Calculated properties

Crystal & Space group & Case & Method & Remark & Result \\
\hline
Hf2S3Se & P3m1, #156 & +2.25% shear strain between [0001] and [11-20] & HSE06 & - & calculated bandgap energy 1.26 eV \\
InScO3 & R32, #155 & - & GGA-PBEsol & - & cell parameter a 5.408 Å; c lattice constant 14.47 Å; ρ_calc 5.649 g/cm³; mean NN distance 2.096 Å; distance from indium to the closest atom in its first coordination shell 2.123 Å; longest In bond length in the first coordination shell 2.269 Å \\
FeCo6Pt7 & P4/mmm, #123 & at 5 GPa & EAM (force field) & - & volume per atom 12.6 Å³/atom \\
L12 AuAg3 & - & - & LDA (VWN) & doubtful & density of states within about 0.2 eV of the Fermi energy 0.278 states/eV per atom \\
Ti4In2CN & P-3m1, #164 & -1.5% uniaxial strain along [11-20] & GGA-PBEsol & - & calculated bandgap energy 0.00 eV \\
rhodium silicide & P21/c, #14 & -3.6% uniaxial strain along [001] & GGA-PBEsol & - & calculated bandgap energy 0.00 eV \\
SrCaF4 & P4/mmm, #123 & - & HSE06@PBE & - & calculated minimum direct energy gap 8.905 eV \\
GeSi2N4 & P21/m, #11 & on the lattice of SnSi2N4 & HSE06@PBE & - & calculated minimum direct energy gap 4.044 eV \\